Computed values

## LuY3O6 (C2), Ni on Lu's site, site 2a at 0 0 0, in the growth that favours it most
r2SCAN with HSE06 band edges results
remark: further charges may be stable
E<sub>f</sub>(q = +3, E<sub>F</sub> = E<sub>VBM</sub>): -0.35 eV

## Bi<sub>6</sub>HfO<sub>8</sub>(PO<sub>4</sub>)<sub>2</sub> (C2, No. 5), bismuth antisite on the hafnium site (Bi<sub>Hf</sub>), in the growth environment that most promotes this defect
r2SCAN with HSE06 band edges results
E<sub>f</sub>(q = +1, E<sub>F</sub> = E<sub>VBM</sub>): -0.64 eV
E<sub>f</sub>(q = -1, E<sub>F</sub> = E<sub>VBM</sub>): 2.44 eV
E<sub>f</sub>(q = -2, E<sub>F</sub> = E<sub>VBM</sub>): 6.61 eV
E<sub>f</sub>(q = -3, E<sub>F</sub> = E<sub>VBM</sub>): 10.47 eV

## gallium sesquioxide (Pbcn, No. 60), carbon replacing oxygen (C<sub>O</sub>), 8d (0.15, 0.39, 0.4), at the defect's most favourable chemical potentials
r2SCAN with HSE06 band edges results
remark: further charges may be stable
E<sub>f</sub>(q = +2, E<sub>F</sub> = E<sub>VBM</sub>): -0.63 eV

## orthorhombic perovskite barium metatitanate, lanthanum replacing barium (La<sub>Ba</sub>), in the growth environment that most promotes this defect
r2SCAN with HSE06 band edges results
remark: further charges may be stable; By its imaginary polar vibration the perfect crystal would distort at 0 K, and these numbers are for the undistorted form
E<sub>f</sub>(q = +1, E<sub>F</sub> = E<sub>VBM</sub>): -3.29 eV

## LiZn(CO<sub>3</sub>)(OH) (Pmn2<sub>1</sub>, No. 31), hydrogen vacancy (V<sub>H</sub>), in the growth environment that most promotes this defect
r2SCAN with HSE06 band edges results
E<sub>f</sub>(q = +1, E<sub>F</sub> = E<sub>VBM</sub>): 1.63 eV

## hafnium(IV) oxide (Pca2<sub>1</sub>, No. 29), iron replacing hafnium (Fe<sub>Hf</sub>), in the growth environment that most promotes this defect
r2SCAN with HSE06 band edges results
E<sub>f</sub>(q = -3, E<sub>F</sub> = E<sub>VBM</sub>): 12.49 eV
E<sub>f</sub>(q = -4, E<sub>F</sub> = E<sub>VBM</sub>): 18.07 eV

## BaNb2O6 (Pbam), interstitial O, in the growth that favours it most
r2SCAN with HSE06 band edges results
E<sub>f</sub>(q = +2, E<sub>F</sub> = E<sub>VBM</sub>): -0.04 eV

## rhombohedral diantimony tritelluride (R-3m, No. 166), oxygen replacing tellurium (O<sub>Te</sub>), at (0, 0, 0) on Wyckoff site 3a, growth optimized to form this defect
r2SCAN+rVV10 with HSE06 band edges results
remark: further charges may be stable
E<sub>f</sub>(q = 0, E<sub>F</sub> = E<sub>VBM</sub>): 1.35 eV
E<sub>f</sub>(q = -2, E<sub>F</sub> = E<sub>VBM</sub>): 1.76 eV

## aluminium arsenide, arsenic vacancy (V<sub>As</sub>), in the growth environment that most promotes this defect
r2SCAN with HSE06 band edges results
E<sub>f</sub>(q = +2, E<sub>F</sub> = E<sub>VBM</sub>): 1.75 eV
E<sub>f</sub>(q = +1, E<sub>F</sub> = E<sub>VBM</sub>): 2.00 eV
E<sub>f</sub>(q = -1, E<sub>F</sub> = E<sub>VBM</sub>): 4.71 eV
E<sub>f</sub>(q = -2, E<sub>F</sub> = E<sub>VBM</sub>): 6.89 eV
E<sub>f</sub>(q = -3, E<sub>F</sub> = E<sub>VBM</sub>): 9.07 eV

## scheelite-type potassium tetraoxotechnetate(VII), interstitial potassium (K<sub>i</sub>), in the growth environment that most promotes this defect
r2SCAN with HSE06 band edges results
remark: further charges may be stable
E<sub>f</sub>(q = +1, E<sub>F</sub> = E<sub>VBM</sub>): -2.41 eV
E<sub>f</sub>(q = 0, E<sub>F</sub> = E<sub>VBM</sub>): 0.62 eV

## ordered Ga<sub>0.5</sub>Al<sub>0.5</sub>F<sub>3</sub> (R-3, No. 148), titanium replacing aluminum (Ti<sub>Al</sub>), in the growth environment that most promotes this defect
r2SCAN with HSE06 band edges results
E<sub>f</sub>(q = +1, E<sub>F</sub> = E<sub>VBM</sub>): -5.40 eV
E<sub>f</sub>(q = 0, E<sub>F</sub> = E<sub>VBM</sub>): 0.24 eV
E<sub>f</sub>(q = -1, E<sub>F</sub> = E<sub>VBM</sub>): 8.90 eV

## lithium orthoantimonate (P2/c, No. 13), carbon replacing oxygen (C<sub>O</sub>), 4g position, fractional coordinates 0.28, 0.4, 0.51, growth environment where the defect forms most readily
r2SCAN with HSE06 band edges results
E<sub>f</sub>(q = +3, E<sub>F</sub> = E<sub>VBM</sub>): -1.99 eV
E<sub>f</sub>(q = +2, E<sub>F</sub> = E<sub>VBM</sub>): 0.00 eV

## Mg<sub>2</sub>InSbN<sub>4</sub> (Pmn2<sub>1</sub>, No. 31), oxygen replacing nitrogen (O<sub>N</sub>), lattice site 2a (0 0.68 0.63), host decomposition products as atomic reservoirs
r2SCAN with HSE06 band edges results
E<sub>f</sub>(q = +1, E<sub>F</sub> = E<sub>VBM</sub>): -0.38 eV

## ordered Sr<sub>0.75</sub>Ca<sub>0.25</sub>O (Cmmm, No. 65), nitrogen replacing oxygen (N<sub>O</sub>), 4h site at (0.26, 0, 0.5), under the most favorable growth conditions for the defect
r2SCAN with HSE06 band edges results
E<sub>f</sub>(q = 0, E<sub>F</sub> = E<sub>VBM</sub>): 1.10 eV

## BaZn<sub>2</sub>O<sub>3</sub> (Immm, No. 71), barium antisite on the zinc site (Ba<sub>Zn</sub>), in the growth environment that most promotes this defect
r2SCAN with HSE06 band edges results
remark: further charges may be stable
E<sub>f</sub>(q = 0, E<sub>F</sub> = E<sub>VBM</sub>): 2.89 eV

## K2Cd(SeO3)2 (R-3m), interstitial Cd, in the growth that favours it most
r2SCAN with HSE06 band edges results
remark: further charges may be stable
E<sub>f</sub>(q = +2, E<sub>F</sub> = E<sub>VBM</sub>): -1.75 eV

## Ba<sub>4</sub>Ti<sub>3</sub>O<sub>10</sub> (Fmm2, No. 42), fluorine replacing oxygen (F<sub>O</sub>), Wyckoff position 8c at (0, 0.2, 0.52), growth conditions giving the defect its lowest formation energy
r2SCAN with HSE06 band edges results
remark: further charges may be stable
E<sub>f</sub>(q = 0, E<sub>F</sub> = E<sub>VBM</sub>): -0.10 eV

## Sr<sub>2</sub>Zr<sub>7</sub>O<sub>16</sub> (R-3, No. 148), nitrogen replacing oxygen (N<sub>O</sub>), Wyckoff position 6c at (0, 0, 0.43), growth conditions giving the defect its lowest formation energy
r2SCAN with HSE06 band edges results
remark: further charges may be stable
E<sub>f</sub>(q = +1, E<sub>F</sub> = E<sub>VBM</sub>): 0.03 eV

## Sr<sub>2</sub>TaN<sub>3</sub> (Cmc2<sub>1</sub>, No. 36), sulfur replacing nitrogen (S<sub>N</sub>), 8b site (0.14, 0.2, 0.53), under growth conditions most favorable to the defect
r2SCAN with HSE06 band edges results
remark: further charges may be stable
E<sub>f</sub>(q = +1, E<sub>F</sub> = E<sub>VBM</sub>): -0.26 eV

## BaMg(CO3)2 (R-3c), Ba on Mg's site, in the growth that favours it most
r2SCAN with HSE06 band edges results
remark: further charges may be stable
E<sub>f</sub>(q = +1, E<sub>F</sub> = E<sub>VBM</sub>): 0.91 eV
E<sub>f</sub>(q = 0, E<sub>F</sub> = E<sub>VBM</sub>): 2.10 eV
E<sub>f</sub>(q = -1, E<sub>F</sub> = E<sub>VBM</sub>): 7.40 eV

## Ba<sub>3</sub>Hf<sub>2</sub>O<sub>7</sub> (I4/mmm, No. 139), aluminum replacing hafnium (Al<sub>Hf</sub>), in the growth environment that most promotes this defect
r2SCAN with HSE06 band edges results
remark: further charges may be stable
E<sub>f</sub>(q = 0, E<sub>F</sub> = E<sub>VBM</sub>): 1.48 eV
E<sub>f</sub>(q = -1, E<sub>F</sub> = E<sub>VBM</sub>): 2.62 eV

## Mg<sub>2</sub>Ge<sub>3</sub>O<sub>8</sub> (C2/m, No. 12), aluminum replacing germanium (Al<sub>Ge</sub>), at (0, 0, 0) on Wyckoff site 2a, growth optimized to form this defect
r2SCAN with HSE06 band edges results
remark: further charges may be stable
E<sub>f</sub>(q = +1, E<sub>F</sub> = E<sub>VBM</sub>): 2.56 eV

## KErO2 (R-3m), interstitial O, in the growth that favours it most
r2SCAN with HSE06 band edges results
E<sub>f</sub>(q = +2, E<sub>F</sub> = E<sub>VBM</sub>): 0.96 eV

## bismuth scandium oxide (R3c, No. 161), scandium vacancy (V<sub>Sc</sub>), in the growth environment that most promotes this defect
r2SCAN with HSE06 band edges results
E<sub>f</sub>(q = +3, E<sub>F</sub> = E<sub>VBM</sub>): 1.87 eV

## Sc2TeO6 (P42/mnm), Mg on Sc's site, in the growth that favours it most
r2SCAN with HSE06 band edges results
remark: further charges may be stable
E<sub>f</sub>(q = +1, E<sub>F</sub> = E<sub>VBM</sub>): 2.57 eV

## Bi<sub>4</sub>In<sub>2</sub>S<sub>9</sub> (P-3c1, No. 165), interstitial sulfur (S<sub>i</sub>), in the growth environment that most promotes this defect
r2SCAN+rVV10 with HSE06 band edges results
remark: further charges may be stable
E<sub>f</sub>(q = -2, E<sub>F</sub> = E<sub>VBM</sub>): 1.92 eV

## ordered Sn<sub>0.5</sub>Ge<sub>0.5</sub>O<sub>2</sub> (I4<sub>1</sub>md, No. 109), interstitial tin (Sn<sub>i</sub>), in the growth environment that most promotes this defect
r2SCAN with HSE06 band edges results
remark: further charges may be stable
E<sub>f</sub>(q = +4, E<sub>F</sub> = E<sub>VBM</sub>): -6.58 eV
E<sub>f</sub>(q = +3, E<sub>F</sub> = E<sub>VBM</sub>): -3.90 eV
E<sub>f</sub>(q = +2, E<sub>F</sub> = E<sub>VBM</sub>): -2.10 eV
E<sub>f</sub>(q = 0, E<sub>F</sub> = E<sub>VBM</sub>): 3.94 eV

## magnesium selenite (Pnma, No. 62), copper replacing magnesium (Cu<sub>Mg</sub>), in the growth environment that most promotes this defect
r2SCAN with HSE06 band edges results
E<sub>f</sub>(q = +1, E<sub>F</sub> = E<sub>VBM</sub>): -0.14 eV
E<sub>f</sub>(q = 0, E<sub>F</sub> = E<sub>VBM</sub>): 0.48 eV

## AuOF (R-3, No. 148), fluorine antisite on the oxygen site (F<sub>O</sub>), atomic chemical potentials pinned by the products of host decomposition
r2SCAN with HSE06 band edges results
E<sub>f</sub>(q = +1, E<sub>F</sub> = E<sub>VBM</sub>): -0.45 eV

## ordered In<sub>0.25</sub>Al<sub>0.75</sub>P (P-43m, No. 215), nickel replacing indium (Ni<sub>In</sub>), in the growth environment that most promotes this defect
r2SCAN with HSE06 band edges results
E<sub>f</sub>(q = 0, E<sub>F</sub> = E<sub>VBM</sub>): 1.96 eV
E<sub>f</sub>(q = -1, E<sub>F</sub> = E<sub>VBM</sub>): 3.06 eV
E<sub>f</sub>(q = -2, E<sub>F</sub> = E<sub>VBM</sub>): 5.13 eV
E<sub>f</sub>(q = -3, E<sub>F</sub> = E<sub>VBM</sub>): 8.17 eV

## scheelite strontium tungsten oxide, strontium antisite on the tungsten site (Sr<sub>W</sub>), in the growth environment that most promotes this defect
r2SCAN with HSE06 band edges results
E<sub>f</sub>(q = 0, E<sub>F</sub> = E<sub>VBM</sub>): 5.46 eV
E<sub>f</sub>(q = -1, E<sub>F</sub> = E<sub>VBM</sub>): 7.58 eV

## Mg<sub>3</sub>BiN (Pm-3m, No. 221), oxygen replacing bismuth (O<sub>Bi</sub>), in the growth environment that most promotes this defect
r2SCAN with HSE06 band edges results
E<sub>f</sub>(q = +1, E<sub>F</sub> = E<sub>VBM</sub>): 1.96 eV